Computed values

| Crystal | Space group | Method | Remark | Compression modulus [GPa] | measured |
|---|---|---|---|---|---|
| SrAl2O4 | P21/m | rigid-ion Morse (force field) | - | 153 | - |
| ordered In$_{0.25}$Ga$_{0.5}$Al$_{0.25}$Sb | No. 111 | SevenNet-l3i5 (machine-learned potential) | - | 35 | - |
| Hf$_{4}$ZnC$_{2}$S | No. 187 | MACE-MPA-0 (machine-learned potential) | - | 130 | - |
| Li$_{3}$TaSe$_{2}$Te$_{2}$ | No. 35 | MACE-MPA-0 (machine-learned potential) | - | 14 | - |
| Co$_{2}$Sn$_{3}$Pb | No. 42 | PET-OMat-S (machine-learned potential) | - | 85 | - |
| BeMgZn2Te4 | P-42m | BEEF-vdW | - | 42 | - |
| Au$_{6}$In | No. 123 | PBEsol | - | 135 | - |
| BaGe$_{2}$Te$_{3}$ | No. 164 | PBEsol | - | 45 | - |
| KLuIn$_{2}$Br$_{6}$ | No. 146 | PBEsol | - | 14 | - |
| CaZn$_{3}$O$_{4}$ | No. 215 | PBEsol | - | 124 | - |
| ordered Cs$_{0.5}$Rb$_{0.5}$LiZnO$_{2}$ | No. 21 | PBEsol | - | 55 | - |
| indium nitride (InN) | No. 216 | PBEsol | - | 135 | InN (wurtzite, P63mc): bulk modulus 139 GPa (X-ray) |
| TaPt | P4/mmm | HSE06 | - | 269 | - |
| Co$_{4}$FeRu$_{3}$ | No. 229 | SevenNet-l3i5 (machine-learned potential) | doubtful: the cell is unstable against strain in DFT | 268 | - |
| BeCdHg3Te5 | P1 | PET-OMat-S (machine-learned potential) | - | 37 | - |
| Cu$_{2}$In$_{2}$SnSb | No. 115 | PBEsol | - | 72 | - |
| Sr$_{2}$Mg$_{4}$BiSb$_{3}$ | No. 38 | PBEsol+D3(BJ) | - | 42 | - |
| LiNbOsSn | No. 216 | LDA | - | 191 | - |
| silver mercury iodide (Ag$_{2}$HgI$_{4}$) | No. 111 | PBEsol | - | 16 | - |
| CdBePH | No. 156 | PET-OMAD-S (machine-learned potential) | - | 59 | - |
| ordered Ca$_{2}$Si$_{0.5}$Ge$_{0.5}$ | No. 166 | PET-OMAD-S (machine-learned potential) | - | 38 | - |
| ordered In$_{0.5}$Al$_{0.5}$As$_{0.75}$Sb$_{0.25}$ | No. 160 | SG4 | - | 57 | - |
| Sr$_{2}$PtZn | No. 123 | PBEsol | - | 42 | - |
| Ta5Pt | Cmmm | r2SCAN | - | 224 | - |
| YGaSe$_{2}$ | No. 166 | PBEsol | - | 43 | - |
| ordered GaP$_{0.8}$As$_{0.2}$ | No. 82 | PBEsol | - | 82 | - |
| ordered NaAl$_{0.5}$Ga$_{0.5}$S$_{2}$ | No. 121 | SevenNet-l3i5+D3(BJ) (machine-learned potential) | - | 39 | - |
| Zr$_{3}$Pd$_{2}$Zn | No. 99 | MACE-MPA-0 (machine-learned potential) | - | 124 | - |
| Rb$_{2}$LiLuF$_{6}$ | No. 225 | PET-MAD-S 1.6 (machine-learned potential) | - | 46 | - |
| Ca6MgCd3Al2 | I4mm | PBEsol | - | 36 | - |
| Ti$_{4}$Al$_{3}$ | No. 191 | MACE-MPA-0 (machine-learned potential) | - | 123 | - |
| MgIn2SnAs4 | I-42m | PBE0+SOC | - | 57 | - |